formula; case; functional; remark; result
2×1-reconstructed clean Ge(001); reaction SiH3CH3(g) → SiH2CH3* + H* (dissociative adsorption) at the two atoms of one dimer (bare Ge and bare Ge), surface cell area 2.56 nm²; r2SCAN+rVV10; -; "Si-Ge distance at the transition state (a bond that the reaction forms) 2.73 Å; H-Ge distance at the transition state (a bond that the reaction forms) 1.67 Å; Si-H distance at the transition state (a bond that the reaction breaks) 1.80 Å; lower bound on the transition state's imaginary frequency 257 cm-1"
otherwise H-covered Si(001)-2×1; "reaction SiCl4(g) → SiCl3* + Cl* (dissociative adsorption; SiCl3 goes to the Ge atom and Cl to the Si atom) at neighbouring atoms of two dimers in one row (bare Si and bare Ge), 2.36 nm² cell"; r2SCAN+rVV10; -; "Si-Ge distance at the transition state (a bond that the reaction forms) 2.86 Å; Cl-Si distance at the transition state (a bond that the reaction forms) 3.65 Å; Si-Cl distance at the transition state (a bond that the reaction breaks) 2.07 Å; lower bound on the transition state's imaginary frequency 68 cm-1"
Si(100)-(2×1), with one Cl on each dimer atom; "etch step (*Ge)2SiCl2 → the surface without it + SiCl2(g) (SiCl2 leaving; once the site has reacted with 1 Cl2; Ge in place of two of the site's Si neighbours), 1.18 nm² cell"; r2SCAN+rVV10; includes the strain of a crowded layer; "Si-Ge distance at the transition state (a bond that the reaction breaks, shorter of two) 3.29 Å; Si-Ge distance at the transition state (a bond that the reaction breaks, longer of two) 4.20 Å; lower bound on the transition state's imaginary frequency 37 cm-1"
otherwise H-covered Ge(001)-2×1; "reaction Si2H6(g) → SiH3* + SiH3* (dissociative adsorption; SiH3 goes to the Ge atom and SiH3 to the Sn atom) at the two atoms of one dimer (bare Ge and bare Sn), 2.56 nm² cell"; r2SCAN+rVV10; -; "Si-Ge distance at the transition state (a bond that the reaction forms) 2.86 Å; Si-Sn distance at the transition state (a bond that the reaction forms) 3.61 Å; Si-Si distance at the transition state (a bond that the reaction breaks) 2.46 Å; lower bound on the transition state's imaginary frequency 106 cm-1"
H-passivated Si₀.₇₅Ge₀.₂₅(001)-2×1, except at the reaction site, pseudomorphic to Si with −1.0% in-plane strain; reaction SiHCl3(g) → SiHCl2* + Cl* (dissociative adsorption) at the two atoms of one dimer (bare Ge and bare Ge), surface cell area 2.36 nm²; r2SCAN+rVV10; one random arrangement of the alloy; "Si-Ge distance at the transition state (a bond that the reaction forms) 2.84 Å; Cl-Ge distance at the transition state (a bond that the reaction forms) 2.49 Å; Si-Cl distance at the transition state (a bond that the reaction breaks) 2.19 Å; lower bound on the transition state's imaginary frequency 65 cm-1"